Simulation summary

Ba2SrLaRuZnO8 [Amm2] / PBEsol / highest spin moment of any atom: 1.404 μB / hole effective mass (harmonic mean over directions): 3.292 m0